compound, space group, case, theory, result
Ni₅Sc, #191, "(0001) facet, outermost layer 3 Ni, subsurface ScNi₂ and, on the other side, outermost layer ScNi₂, subsurface 3 Ni", r2SCAN, average surface energy 2.23 J/m²; mean direction-averaged surface stress (tensile positive) 1.2 N/m
Ba₇Bi₂O₂Sn, #139, "(101) facet, outermost layer half a layer of BaO, subsurface Ba", r2SCAN+rVV10, average surface energy 0.69 J/m²; mean direction-averaged surface stress (tensile positive) 0.5 N/m
CaPd₅Sc₄, #123, "(100) facet, outermost layer CaSc₄, subsurface 5 Pd and, on the other side, outermost layer 5 Pd, subsurface CaSc₄", r2SCAN, average surface energy 1.62 J/m²; mean direction-averaged surface stress (tensile positive) 0.6 N/m
cubic Laves phase LuAl2, Fd-3m, "(100) surface, ending in Lu over 2 Al and, on the other side, ending in 2 Al over Lu", r2SCAN, average surface energy 1.65 J/m²; mean direction-averaged surface stress (tensile positive) 1.5 N/m
S₄Se₂W₃, #156, "(0001) facet, outermost layer S, subsurface W, S, S, W, S and Se and, on the other side, outermost layer Se, subsurface W, Se and S", r2SCAN+rVV10, average surface energy 0.13 J/m²; cleavage energy Ecl 16.5 meV/Å^2; mean direction-averaged surface stress (tensile positive) 0.0 N/m
Cu₂SSiTe₃Zn, #8, "(111̄) facet, outermost layer half a layer of Zn, subsurface S and, on the other side, outermost layer half a layer of Zn, subsurface Te", r2SCAN, average surface energy 0.40 J/m²; mean direction-averaged surface stress (tensile positive) -0.1 N/m
CoPTa₄, #124, "(110) facet, outermost layer Ta, subsurface Ta and, on the other side, outermost layer Ta, subsurface CoP", r2SCAN, average surface energy 3.04 J/m²; mean direction-averaged surface stress (tensile positive) 1.9 N/m
Al₂₀LaTi₂, #227, "(100) facet, outermost layer La (out of LaAl₄), subsurface 4 Al and, on the other side, outermost layer 2 Al, subsurface 4 Al (out of LaAl₄) and 2 Al", r2SCAN, average surface energy 1.32 J/m²; mean direction-averaged surface stress (tensile positive) 2.0 N/m
Ba₂NaO₆Os, #225, "(100) facet, outermost layer O, subsurface 2 Ba and, on the other side, outermost layer NaOsO₄, subsurface O", r2SCAN, average surface energy 0.96 J/m²; mean direction-averaged surface stress (tensile positive) 0.6 N/m
CoPd3, P4/mmm, "(001) surface, ending in Pd over Co and, on the other side, ending in Pd over Pd and Co", r2SCAN, average surface energy 1.58 J/m²; mean direction-averaged surface stress (tensile positive) 1.7 N/m
TbAuIn, P-62m, "(11-21) surface, ending in AuIn over Tb and, on the other side, ending in 2 Au over 2 Tb", r2SCAN, average surface energy 1.10 J/m²; mean direction-averaged surface stress (tensile positive) 1.3 N/m
Gd₅In₃O, #140, "(001) facet, outermost layer half a layer of Gd, subsurface InO and, on the other side, outermost layer half a layer of Gd, subsurface GdIn₂", r2SCAN, average surface energy 1.26 J/m²; mean direction-averaged surface stress (tensile positive) 0.2 N/m
Al₈LaMn₄, #139, "(101) facet, outermost layer half a layer of Al, subsurface Al and Mn₂Al₂ and, on the other side, outermost layer half a layer of Al, subsurface LaMn₂Al₂", r2SCAN, average surface energy 1.47 J/m²; mean direction-averaged surface stress (tensile positive) 0.3 N/m
Nb₅Sb₂Ta, #115, "(001) facet, outermost layer Nb, subsurface Nb₂Sb and, on the other side, outermost layer Nb₂Sb, subsurface Ta", r2SCAN, average surface energy 2.20 J/m²; mean direction-averaged surface stress (tensile positive) 2.5 N/m
BiCaO₆SrY, #2, "(010) facet, outermost layer O, subsurface O and SrO and, on the other side, outermost layer O, subsurface O and Ca", r2SCAN, average surface energy 1.25 J/m²; energy of filled surface states above the top of the valence band 0.77 eV; bulk CBM minus lowest unoccupied surface-state energy 0.47 eV; mean direction-averaged surface stress (tensile positive) 0.2 N/m
AlHo₂, #62, "(100) facet, outermost layer Ho, subsurface Al and, on the other side, outermost layer Ho, subsurface Ho", r2SCAN, average surface energy 1.27 J/m²; mean direction-averaged surface stress (tensile positive) 1.1 N/m
GaAlO3, Pna21, "(001) surface, ending in Al over O and, on the other side, ending in Ga over O", r2SCAN, average surface energy 1.89 J/m²; mean direction-averaged surface stress (tensile positive) -3.7 N/m
CdCu₂GeSe₃Te, #8, "(110) facet, outermost layer half a layer of Cd, subsurface Te and, on the other side, outermost layer half a layer of Cd, subsurface Se", r2SCAN+rVV10, average surface energy 0.59 J/m²; mean direction-averaged surface stress (tensile positive) 0.0 N/m
SrAs3, C2/m, "(11-1) surface, ending in half a plane of As over As and As and, on the other side, ending in half a plane of As over Sr", r2SCAN+rVV10, average surface energy 0.81 J/m²; mean direction-averaged surface stress (tensile positive) 0.8 N/m
B₆Co₂₁Ge₂, #225, "(100) facet, outermost layer B, subsurface 2 Ge and, on the other side, outermost layer 4 Co, subsurface 4 Co and Co₅B₄", r2SCAN, average surface energy 2.30 J/m²; mean direction-averaged surface stress (tensile positive) 0.9 N/m
Ag₂In₅Mg₄, #10, "(100) facet, outermost layer In, subsurface In and In and, on the other side, outermost layer Mg, subsurface Mg and In", r2SCAN, average surface energy 0.58 J/m²; mean direction-averaged surface stress (tensile positive) 1.0 N/m
Ba₃Ca₂SrTe₆, #12, "(512) facet, outermost layer Ba2SrCaTe4 (out of Ba3Ca2SrTe6), subsurface Ba3Ca2SrTe6 and, on the other side, outermost layer BaCaTe2 (out of Ba3Ca2SrTe6), subsurface Ba3Ca2SrTe6", r2SCAN+rVV10, average surface energy 0.62 J/m²; mean direction-averaged surface stress (tensile positive) 0.4 N/m
Ag₂In₂S₃Se, #5, "(001) facet, outermost layer S, subsurface In and, on the other side, outermost layer Ag, subsurface Se", r2SCAN+rVV10, average surface energy 0.52 J/m²; mean direction-averaged surface stress (tensile positive) 0.1 N/m
CCaO₅Te, #61, "(010) facet, outermost layer O, subsurface Ca and, on the other side, outermost layer O, subsurface Te", r2SCAN, average surface energy 0.57 J/m²; energy of filled surface states above the top of the valence band 0.45 eV; bulk CBM minus lowest unoccupied surface-state energy 0.72 eV; mean direction-averaged surface stress (tensile positive) 0.8 N/m